DFT results

Crystal, Symmetry, Theory, Formation enthalpy [eV per atom]
Hf2TlC, P63/mmc, DFT-r2SCAN, -0.72